DFT results

Am<sub>2</sub>Se<sub>2</sub>S (space group Cmcm, orthorhombic) by r²SCAN+rVV10 -> americium 6d occupation number per atom 1.9, americium 5f occupation number per atom 6.5, occupied Am 5f band center relative to the Fermi level -0.72 eV, selenium 4p occupation number per atom 4.4, occupied Se 4p band center relative to the Fermi level -2.35 eV, sulfur 3p occupation number per atom 4.4
AgCrP2O7 (space group P21/c) by r²SCAN+U -> formation energy per atom -2.2 eV/atom
La<sub>2</sub>Zr<sub>2</sub>O<sub>5</sub>Se<sub>2</sub> (space group I4/mmm, tetragonal) by r²SCAN+SOC -> hole-band spin splitting 0.00 meV, spin-splitting parameter α of the valence band 0.00 eV Å, CB spin splitting 0.00 meV, conduction-band spin-splitting constant α 0.00 eV Å
MgGaAlS4 (space group Imma) by DFT (r2SCAN) -> minimum gallium–sulfur bond distance d<sub>min</sub> 2.27 Å, minimum aluminum–sulfur bond distance d<sub>min</sub> 2.40 Å, minimum magnesium–sulfur bond distance d<sub>min</sub> 2.50 Å
TbMoO4Br (space group P-1) by DFT (r2SCAN) -> m<sub>e</sub>* at 16° from [101] 1.3 mₑ, m<sub>e</sub>* at 23° from [1−1−1] 1.9 mₑ, m<sub>e</sub>* at 21° from [110] 1.9 mₑ
BaSc2As2 (space group I4/mmm) by r²SCAN+rVV10 -> mean atoms-in-molecules (AIM) charge on Ba 1.31 e, mean atoms-in-molecules (AIM) charge on Sc 1.38 e, mean atoms-in-molecules (AIM) charge on As -2.03 e
strontium manganese tin selenide Sr<sub>2</sub>MnSnSe<sub>5</sub> (space group Cmc2<sub>1</sub>, orthorhombic), 119Sn Mössbauer spectrum by r²SCAN+rVV10 -> Sn isomer shift δ (vs. CaSnO<sub>3</sub> or SnO<sub>2</sub>) 1.56 mm/s, quadrupole splitting (QS) at the Sn site 0.53 mm/s, main component V<sub>zz</sub> of the EFG tensor at Sn -6.28 ×10²¹ V/m², electric field gradient asymmetry η at the tin nucleus 0.26
cesium promethium magnesium telluride CsPmMgTe<sub>3</sub> (space group P2<sub>1</sub>/m, monoclinic) by r²SCAN+rVV10 -> volume per atom 40 Å³ per atom